{"compound": "RuI⁻ + CO⁺ ion-pair channel of gas-phase RuI(CO) under electron impact", "method": "ωB97M-V//ωB97X-D3(BJ)", "remark": "not checked against measurements; a ground state's spin is unsure", "thermochemical threshold energy at 0 K [eV]": 14.33}